DFT results

HSE06 on r2SCAN geometries run on a-In–Ga–Zn–O with cation ratio In:Ga:Zn = 5:1:6, O atom (bonded to 2 In and 2 Zn; 2.90 Å from the defect) at an O vacancy holding two H (charge 0; as two H on metals; the missing O was bonded to 1 In and 2 Zn; nearest metals Zn at 1.9 Å, In at 2.1 Å, Zn at 2.1 Å, Zn at 2.8 Å and Zn at 3.0 Å) (remark: such values missed their lab check; a learned potential made the glass; includes a lasting rearrangement of the glass) finished: quadrupole coupling C_Q of ¹⁷O = 1.67 MHz
DFT-r2SCAN run on Sb at the Σ13 (320)[001] symmetric tilt grain boundary in fcc Cu, most stable site, one solute atom per 0.69 nm² finished: shortest Sb-Cu distance from the solute = 2.72 Å, Bader charge of the Sb solute = 0.06 e, Voronoi volume of the Sb solute = 14.9 Å³
r2SCAN+rVV10 run on otherwise hydrogen-terminated diamond (111), reaction NH2* → NH* + H* (decomposition of an adsorbed fragment; the group's H moves to a surface C atom that is two bonds from its site) at two neighbouring top atoms (C-NH2 and bare C), simulation cell of area 0.88 nm² (remark: this method missed its lab check on barriers) finished: activation barrier = 1.36 eV, reverse barrier = 1.32 eV
RPBE//rev-vdW-DF2 run on reaction Al(C2H5)3* → Al(C2H5)2* + C2H5* on Al-terminated γ-TiAl(110) precovered with 6.6 C2H5 per nm², A = 1.37 nm² (remark: the barrier may be too high, as the path starts above the reactants' lowest state; the saddle has no imaginary mode on a rigid slab; the surface itself rearranges; the layer rearranges into a higher form than its reference, and a lower one may exist; may include a further rebuilding of the surface) finished: energy of the transition state relative to the gas-phase reactant = 5.55 eV
r2SCAN + T-matrix run on AlAs, tantalum substituting for aluminum, net charge +2 e (remark: not checked against measurements; the defect's scattering is probably a little low; a charged defect's resonance can depend on the cell's size) finished: lowest resonant phonon-scattering frequency (sharp or broad, from the scattering phase shifts) = 2.1 THz
HSE06 on r2SCAN+rVV10 geometries run on Mg/Ti co-substituted wurtzite AlN with cation-site fractions of 16.7% Mg and 16.7% Ti, (0001) film, +3% biaxial strain, Al32Mg8Ti8N48 SQS cell, homogeneous polarization switching via the h-BN-like structure (remark: not checked against measurements) finished: switching barrier = 71.3 meV per formula unit
r2SCAN+rVV10 run on a bilayer of GaSe-type GaInS2 (S-In-Ga-S from the bottom) on GaSe with its upper layer shifted 7/12 of the cell's long diagonal from AbbA AbbA stacking, sites lettered from the bottom, anions in capitals, strained to a common lattice, AbbA BccB is at 1/3 (remark: not checked against measurements) finished: energy relative to AbbA BccB stacking = 6.44 meV per unit cell, interlayer spacing between the facing atomic planes = 3.251 Å, electrostatic potential step (vacuum above minus below) = 335.0 mV
PBEsol on rescaled r2SCAN geometries run on tetragonal WSi2 [I4/mmm, tetragonal], sulfur interstitial defect, most stable position, S coordination: 6 Si + 2 W, S source: S2(g) (remark: not checked against measurements) finished: solution energy (without zero-point energy) = 5.75 eV, solution energy (with zero-point energy from r2SCAN) = 5.81 eV